Calculated properties

Ga₆IrRuBa₂ (space group Fm3̄m), mercury substitutional on gallium, substituted fraction x = 1/24 / DFT (PBEsol) / electronic DOS in a window of about ±0.4 eV centered on the Fermi energy 0.397 states/eV per atom
Cu₂AgCo₂ (space group R3m), lithium substitutional on copper (next to 6 Co and 6 Cu), substituted fraction x = 1/14 / BEEF-vdW / electronic DOS in a window of about ±0.4 eV centered on the Fermi energy 0.847 states/eV per atom / degree of spin polarisation around EF -64.70 % / net spin magnetisation per cell 22.39 μB / maximum site-projected spin moment 1.712 μB
Al₂ScLa (space group P4/mmm), zinc substitutional on aluminum, with 5% zinc / DFT (r2SCAN) / electronic DOS in a window of about ±0.4 eV centered on the Fermi energy 0.572 states/eV per atom
BiCa₂O₄ (space group Fd3̄m), neutral vacant oxygen site, 56-site supercell / hybrid DFT (HSE06) / electronic DOS in a window of about ±0.4 eV centered on the Fermi energy 0.262 states/eV per atom
PtSrBa (space group P3m1) / DFT (PBEsol) / electronic DOS in a window of about ±0.4 eV centered on the Fermi energy 0.476 states/eV per atom
In2CuMnS4 (space group I-42m), Tl substituting for In, 1 in 8 / r2SCAN+rVV10 (remark: doubtful: the cells may differ in a second way, such as a distortion that only some of them made, so their differences needn't come from the stated change) / electronic DOS in a window of about ±0.4 eV centered on the Fermi energy 0.208 states/eV per atom / degree of spin polarisation around EF -35.49 % / net spin magnetisation per cell 19.02 μB
GaCu₄Ca₂Si₃ (space group P4̄m2), neutral vacant silicon site (4-fold site), 30-site supercell / r2SCAN+SOC / electronic DOS in a window of about ±0.4 eV centered on the Fermi energy 0.406 states/eV per atom
Pt₂RhFe₅ (space group I4/mmm), nickel substitutional on rhodium, substituted fraction x = 1/4 / BEEF-vdW / electronic DOS in a window of about ±0.4 eV centered on the Fermi energy 1.040 states/eV per atom / degree of spin polarisation around EF -32.58 % / net spin magnetisation per cell 59.22 μB / maximum site-projected spin moment 2.756 μB
Mo₄W₃ (space group I4/mmm) / DFT (r2SCAN) / electronic DOS in a window of about ±0.4 eV centered on the Fermi energy 0.522 states/eV per atom
NiRuMo₂ (space group P4/mmm), cobalt substitutional on nickel, substituted fraction x = 1/8 / r2SCAN+rVV10 / electronic DOS in a window of about ±0.4 eV centered on the Fermi energy 0.650 states/eV per atom
Hf2ZrSe2Te4 (space group P3m1), P substituting for Se (next to 3 Zr), 1 in 8 / MS-B86bl / electronic DOS in a window of about ±0.4 eV centered on the Fermi energy 0.207 states/eV per atom
Ga₂Zr₅C₃ (space group C2/m), hafnium substitutional on zirconium (site 1 of 3), substituted fraction x = 1/15 / DFT (PBEsol) (remark: doubtful: it relaxed to a cell whose proportions differ from the given one's by over 8%) / electronic DOS in a window of about ±0.4 eV centered on the Fermi energy 0.343 states/eV per atom
AuPt₂CaO₆ (space group C2/m), carbon substitutional on oxygen (3-fold site), substituted fraction x = 1/18 / hybrid DFT (HSE06) / electronic DOS in a window of about ±0.4 eV centered on the Fermi energy 0.210 states/eV per atom
Ga₆RhLa (space group P4/mmm), neutral vacant gallium site (5-fold site), 32-site supercell / HSE12s / electronic DOS in a window of about ±0.4 eV centered on the Fermi energy 0.298 states/eV per atom
La2Ru3RhGe4 (space group P-4m2), neutral La-on-Ru antisite (site 1 of 3), 30-atom cell / r2SCAN+SOC / electronic DOS in a window of about ±0.4 eV centered on the Fermi energy 0.500 states/eV per atom
chrome carbide (Cr₃C₂) (space group Cmcm), titanium substitutional on chromium (site 2 of 2), substituted fraction x = 1/18 / DFT (PBEsol) / electronic DOS in a window of about ±0.4 eV centered on the Fermi energy 0.738 states/eV per atom
kagome metal potassium vanadium antimonide, neutral vacant antimony site (3-fold site), 27-site supercell / optB88-vdW / electronic DOS in a window of about ±0.4 eV centered on the Fermi energy 0.476 states/eV per atom
Ir₄Y₂Ge₃Si (space group P4̄m2), neutral vacant iridium site (site 1 of 3), 30-site supercell / N12 / electronic DOS in a window of about ±0.4 eV centered on the Fermi energy 0.526 states/eV per atom
W3RhB3 (space group Cmcm), neutral W-on-Rh antisite, 42-atom cell / hybrid DFT (HSE06) / electronic DOS in a window of about ±0.4 eV centered on the Fermi energy 0.298 states/eV per atom
Zn4PS2Cl (space group I4/mmm) / DFT (r2SCAN) / electronic DOS in a window of about ±0.4 eV centered on the Fermi energy 0.117 states/eV per atom
Pt₂Ru₃La₈ (space group P1̄), neutral platinum antisite on the lanthanum site (site 2 of 4), 26-site supercell / EV93 / electronic DOS in a window of about ±0.4 eV centered on the Fermi energy 0.660 states/eV per atom
Al₂Ir₃Nb (space group P4/mmm) / GAM / electronic DOS in a window of about ±0.4 eV centered on the Fermi energy 0.355 states/eV per atom
VTi₂CN₂ (space group I4mm) / r2SCAN+rVV10 / electronic DOS in a window of about ±0.4 eV centered on the Fermi energy 0.466 states/eV per atom
SnAl₄Pt₃La₂ (space group P4̄m2), neutral vacant aluminum site (site 3 of 3), 30-site supercell / hybrid DFT (HSE06) / electronic DOS in a window of about ±0.4 eV centered on the Fermi energy 0.508 states/eV per atom
Ti₃Se₄ (space group P6₃/m), nitrogen substitutional on selenium (6-fold site), with 6.25% nitrogen / DFT (LDA) / electronic DOS in a window of about ±0.4 eV centered on the Fermi energy 0.545 states/eV per atom
Ni3Sn (space group I4/mmm), Bi substituting for Sn, 1 in 8 / OFR2 / electronic DOS in a window of about ±0.4 eV centered on the Fermi energy 0.949 states/eV per atom
D022 tantalum trialuminide (space group I4/mmm), palladium substitutional on tantalum, substituted fraction x = 1/9 / WC / electronic DOS in a window of about ±0.4 eV centered on the Fermi energy 0.226 states/eV per atom
Ni₉PdCo₃Fe₃ (space group Pm), neutral vacant nickel site (site 4 of 9), 32-site supercell / DFT (PBEsol) / electronic DOS in a window of about ±0.4 eV centered on the Fermi energy 1.079 states/eV per atom / degree of spin polarisation around EF -54.06 % / net spin magnetisation per cell 37.25 μB / maximum site-projected spin moment 2.791 μB
GaMnV (space group I4mm), neutral vacant gallium site, 27-site supercell / HISS / electronic DOS in a window of about ±0.4 eV centered on the Fermi energy 0.426 states/eV per atom
Ca2Pd3Zn (space group R-3m), Y substituting for Ca, 1 in 8 / hybrid DFT (HSE06) / electronic DOS in a window of about ±0.4 eV centered on the Fermi energy 0.295 states/eV per atom
Ag4CuIn (space group P4/mmm), neutral Cu vacancy, 24-atom cell / DFT (r2SCAN) / electronic DOS in a window of about ±0.4 eV centered on the Fermi energy 0.300 states/eV per atom
Ni₃MnSe₄ (space group P4̄3m), arsenic substitutional on selenium, substituted fraction x = 1/16 / DFT (r2SCAN) (remark: doubtful: the average over energy may be far from the value at the Fermi level itself, and can even change the other way) / electronic DOS in a window of about ±0.4 eV centered on the Fermi energy 0.637 states/eV per atom